Simulation summary

Task: estimate the PBEsol result for barium lanthanum hafnium oxide (BaLa₂HfO₆) [No. 146].
Answer: static dielectric constant ε_0 19.7

Task: estimate the r2SCAN result for InCdPSe [No. 160] (-1.5% uniaxial strain along [0001]).
Answer: a 4.247 Å, lattice constant c 20.74 Å, ρ 5.184 g cm⁻³, ⟨d_NN⟩ 2.563 Å, minimum first-shell coordination distance d_min of P 2.527 Å and first-shell P bond distance (max.) 2.557 Å

Q: What does r2SCAN give for Nb₃Rh intermetallic [No. 223]?
A: The ν_VRH is 0.308, the polycrystalline longitudinal sound velocity is 6.048 km s⁻¹, the speed of sound (shear waves, polycrystal) is 3.185 km s⁻¹ and the Debye temperature from elastic constants is 412.0 K.

Q: What does HSE06 give for ScV₅ intermetallic [No. 65] (on the lattice of ScMo5)?
A: The mean density of states in a window of roughly ±0.2 eV centred on E_F is 0.838 states/eV per atom.

Task: estimate the PBEsol result for Sb₃AlPAs₃ [No. 160].
Answer: mean atomic volume 29.0 A^3/atom

Task: estimate the r2SCAN result for AgGa3As2Te2 [P-4m2] (remark: without LO-TO splitting).
Answer: highest phonon wavenumber at q = 0 (without LO–TO splitting) 258 cm-1

Task: estimate the r2SCAN result for V2O5 [Fdd2].
Answer: softest optical mode frequency at q = 0 (negative if unstable) 26.49 cm-1, direction-averaged optical dielectric constant 3.124 and zero-frequency electronic refractive index (directional average) 1.768
Experiment gives V2O5 (Pmmn) an electronic permittivity of 4 and a refractive index of 2.42.

Task: estimate the rVV10 result for ZrHf₃Se₅Te₃ [No. 156].
Answer: elastic constant C33 43.52 GPa, elastic constant C44 11.74 GPa and ν_VRH 0.237

Task: estimate the HSE06 result for YIn2GaN4 [P-42m] (on the lattice of YScIn2N4).
Answer: calculated lowest direct bandgap 1.772 eV

Q: What does r2SCAN give for magnesium indium gallium oxide (Mg₂In₃GaO₈) [No. 166]?
A: The softest optical mode frequency at q = 0 (negative if unstable) is 88.68 cm-1, the mean phonon thermal conductivity κ_ph at a temperature of 300 K is 16.95 W/(m·K), the lattice thermal conductivity perpendicular to the c axis at 300 K is 17.07 W/(m·K), the lattice thermal conductivity in the c direction at 300 K is 16.72 W/(m·K) and the average κ_L at 300 K (isotopically pure) is 17.01 W/(m·K).

Task: estimate the r2SCAN+D3(BJ)-ATM result for Mg₂Pd₃Sn intermetallic [No. 164].
Answer: mean density of states in a window of roughly ±0.2 eV centred on E_F 0.328 states/eV per atom

Task: estimate the rev-vdW-DF2 result for O1-NiO2 [P-3m1] (-0.75% uniaxial strain along [1-100]).
Answer: mean atomic volume 9.8 A^3/atom

Task: estimate the r2SCAN+SOC result for barium silver gold phosphide (Ba₂AgAuP₂) [No. 187] (remark: doubtful: it includes the strain energy of another functional's geometry).
Answer: E_f -0.97 eV per atom

Q: What does PBEsol give for In₂SeBr₃Cl [No. 42]?
A: The highest Γ-point phonon frequency of the simulation cell is 217.8 cm-1 and the formation energy referenced to the I4/mmm phases of In₂SeCl₄ and In₂SeBr₄ is 2.404 meV atom⁻¹.

Task: estimate the LAK result for TiTa₂Ir intermetallic [No. 131].
Answer: mean density of states in a window of roughly ±0.2 eV centred on E_F 0.698 states/eV per atom

Q: What does PBEsol give for GaAl2BN4 [I-42m] (at 6 GPa)?
A: The static dielectric constant ε_0 is 9.3.